compound	space group	method	remark	result
SrCaNb2N2O4	I4mm, #107	DFT-HSE06	-	direction-averaged hole mass mh (harmonic mean) 0.795 m0; highest Γ-point phonon frequency of the simulation cell 963.2 cm^-1
CsLaS2O8	P-3m1, #164	r²SCAN+D3(BJ)-ATM	doubtful	direction-averaged hole mass mh (harmonic mean) 2.732 m0
Sn2TiS3Se3	P3m1, #156	HLE16	-	direction-averaged hole mass mh (harmonic mean) 1.206 m0
Fr2Rb4IBr5	C2/m	DFT-r2SCAN	doubtful	direction-averaged hole mass mh (harmonic mean) 2.554 m0
wolframite-type GaTaO4	P2/c, #13	OFR2	doubtful	direction-averaged hole mass mh (harmonic mean) 1.311 m0
Sb2O2Se	I4/mmm, #139	BEEF-vdW	doubtful: the gap is so narrow that the bands may be inverted	direction-averaged hole mass mh (harmonic mean) 0.622 m0
ScGeNO2	Imma	DFT-PBEsol	-	direction-averaged hole mass mh (harmonic mean) 0.677 m0
RbAgTl2BrCl3	Pm, #6	DFT-PBEsol	-	direction-averaged hole mass mh (harmonic mean) 2.098 m0; modulus of rigidity (Hill average) 4.93 GPa; Young's modulus (Voigt–Reuss–Hill average) 13.31 GPa; Hill-averaged Poisson ratio 0.351; aggregate compressional wave velocity VP 2.032 km s⁻¹
BaSO4	Cmcm, #63	DFT-r2SCAN	doubtful	direction-averaged hole mass mh (harmonic mean) 6.585 m0
SrPbAlTaO6	F-43m, #216	DFT-r2SCAN	-	direction-averaged hole mass mh (harmonic mean) 0.972 m0; highest Γ-point phonon frequency of the simulation cell 852.7 cm^-1
RbLiMgCl4	I4mm, #107	DFT-PBEsol	-	direction-averaged hole mass mh (harmonic mean) 1.213 m0
CaZn2PBr3	Pm, #6	r²SCAN+rVV10	doubtful	direction-averaged hole mass mh (harmonic mean) 2.119 m0